antifluorite Mg2Ge, start: r²SCAN
functional: G0W0 from r2SCAN
G0W0-corrected r2SCAN minimum direct band gap: 1.93 eV
r2SCAN-based G0W0 direct–fundamental gap difference: 1.18 eV
measured: smallest direct gap = 1.64 eV

Sr8Cr7O28(SO4) (P1), (011) surface, no spin
functional: DFT (r2SCAN)
γ_surf: 0.38 J/m^2

Ga2SrAs2 (No. 166)
functional: r2SCAN+rVV10
net spin moment: 0.00 μB/atom

MgZn2-type Ru2Zr
functional: DFT (r2SCAN)
incompressibility: 233 GPa

Ti2ZrN (No. 194)
functional: DFT (r2SCAN)
calculated band-gap energy: 0.00 eV

3C-SiC (F-43m), no spin
functional: DFT (r2SCAN)
crystal density: 3.22 g/cm3
cohesive energy: 6.44 eV atom⁻¹
measured: SiC (beta, F-43m): density = 3.15 g/cm³ (single crystal); SiC (zinc blende, F-43m): cohesive energy = 1185 kJ/mol

red lead (Pb3O4)
functional: hybrid DFT (HSE06)
calculated direct gap Eg^dir: 2.18 eV
calculated Eg^SOC: 2.04 eV
measured: band gap = 2.14 eV (red lead)

SnHfO4 (No. 13), carriers: electrons
functional: hybrid DFT (HSE06)
smallest vertical energy difference, up to 5 eV, between the electron band and the next band near the conduction band edge in HSE06: 1.23 eV

Hg2MoO6Se (No. 57)
functional: DD-r2SCANH with spin-orbit coupling
lowest direct band-to-band transition energy minus band gap in DD-r2SCANH: 0.06 eV

SrAl12 (I4/mmm), (211) surface
functional: DFT (r2SCAN)
γ_surf: 0.88 J/m^2

hexagonal Be3N2
functional: r2SCAN+rVV10
formation energy: -1.23 eV atom⁻¹
measured: formation enthalpy = -571.1 kJ/mol (hexagonal, 298.15 K)

MnNi7S16 (No. 148)
functional: DFT (r2SCAN)
remark: the magnetic order is undecided
net spin moment: 0.04 μB/atom

InGeSe (No. 166)
functional: G0W0 from r2SCAN (with r2SCAN's spin-orbit coupling added)
calculated minimum direct band gap (G0W0+SOC): 0.78 eV
calculated ΔEg (direct minus fundamental, SOC-corrected G0W0): 0.00 eV

Au2SrAs4 (No. 70), (117) slab
functional: DFT (r2SCAN)
WF: 4.15 eV

InHf3N2 (P63/mmc)
functional: DFT (r2SCAN)
crystal density: 12.53 g/cm3
energy above the lowest-energy combination of other phases: 27 meV per atom
cohesive energy: 6.55 eV atom⁻¹
electronic density of states at the Fermi level N(EF): 0.39 per eV per atom

NiIr2 (Immm), (110) surface
functional: BEEF-vdW, on RPBE's structures
energy of adsorption Ead of oxygen at the BEEF-vdW level: 0.57 eV
CO adsorption energy (BEEF-vdW): -1.91 eV
BEEF-vdW adsorption energy of O relative to that of CO: 2.47 eV

AlCo3Sc2 (No. 166)
functional: r2SCAN+rVV10
formation energy: -0.36 eV atom⁻¹

W31Zr (No. 225)
functional: DFT (r2SCAN)
elastic shear modulus: 155 GPa
modulus of elasticity: 398 GPa

CaAu3Ga3 (P21/m), interstitial B
functional: DFT (r2SCAN)
ΔV_rel(B_i): 10.1 Å3
change in total magnetic moment of the cell on adding one B atom: 0.00 μ_B

VTa2O6 (No. 136)
functional: r2SCAN+U
net spin moment: 0.00 μB/atom

YPdAu (Cmcm), (010) surface
functional: DFT (r2SCAN)
γ_surf: 1.17 J/m^2

Co13Fe4Sm2 (No. 12)
functional: DFT (r2SCAN)
volume per atom: 13.0 A^3/atom

ThFeAsN (P4/nmm), (103) surface
functional: DFT (r2SCAN)
remark: may be polar
γ_surf: 1.08 J/m^2

Mo8Zr3SiO32 (No. 5)
functional: r2SCANh
volume per atom: 12.7 A^3/atom

ZrGe (No. 62)
functional: DFT (LDA)
formation energy: -0.91 eV atom⁻¹

GaMnCuS3 (No. 20)
functional: r2SCAN+rVV10
largest site-resolved magnetic moment: 4.06 μ_B
magnetisation μ0M: 0.00 T
energetic preference for ferromagnetism over the lowest-lying alternative ordering: -130 meV per magnetic atom

Nb5InC2 (Immm)
functional: DFT (r2SCAN)
volume per atom: 15.2 A^3/atom

TlPO3 (P-421c)
functional: DFT (r2SCAN)
net spin moment: 0.00 μB/atom

Al3Fe4Si (No. 139)
functional: DFT (r2SCAN)
incompressibility: 102 GPa

SnHgAg2Te4 (No. 82), (100) slab
functional: the study of adsorption in HSE06 (starting from r2SCAN+rVV10's structures)
E_ads of CO (HSE06): -0.25 eV

Ga4GeSb2Te (No. 121)
functional: DFT (r2SCAN)
volume per atom: 27.7 A^3/atom

GaRbTe2 (No. 140)
functional: DD-r2SCANH with spin-orbit coupling
calculated band-gap energy: 1.63 eV